DFT results

crystal; symmetry; theory; chroma C*; lightness L*; redness a*; yellowness b*; least plasma energy over polarisations [eV]; ratio of the second-greatest to the greatest of the three principal plasma energies
Fe5Al6; Immm; r2SCAN; 6; 76; 2; 6; 1.48; 0.73
tetragonal BiU2N2; I4/mmm, no. 139; r2SCAN; 4; 72.8; -4; 2; 1.19; 0.99
cubic YCu3O4; Pm-3n, no. 223; r2SCAN; 13; 48; -7; -11; 0.65; 1